Computed values

Na2AgF4 in P21/c | r2SCAN+DMFT at 600 K | fraction of states at the poorer edge of the gap from a single magnetic species in dynamical mean-field theory 51 %
Y₃TcO₇ in Amm2, no. 38 | DFT (r2SCAN) | net spin moment 0.00 μ_B/atom
AlZr₄N₃ in Pm3̄m, no. 221 | DFT (r2SCAN) | modulus of rigidity (G) 111 GPa | modulus of elasticity in tension 277 GPa
Nd3TcO7 in Amm2 | DFT (r2SCAN) (remark: 4f moments left out) | largest atomic magnetic moment 0.99 μ_B | saturation magnetization 0.00 T | energy by which FM order is favored over the best competing order -24 meV per magnetic atom
YPS₄ in P1̄, no. 2 | r2SCAN+rVV10 | theoretical density 2.91 g cm⁻³ | decomposition energy (negative if stable) 15 meV per atom | E_coh 4.59 eV atom⁻¹
cubic spinel ZnIn₂O₄ | G0W0 with the Wannier-Mott model (from r2SCAN) | energy of the lowest-lying direct excitonic state at the G₀W₀+BSE level 3.19 eV
ordered Hf₀.₅Ti₀.₅O₂ in P2₁2₁2, no. 18 | hybrid DFT (HSE06) | calculated E_g 4.34 eV [expt.: Hf0.5Ti0.5O2 (orthorhombic, Pbcn): optical gap 3.42 eV (film, annealed, indirect allowed transition, XPS Hf:Ti 0.38:0.62, optical absorption)]
Pd₂Au₅ in C2/c, no. 15, (010) surface | DFT (r2SCAN) | E_surf 1.10 J/m2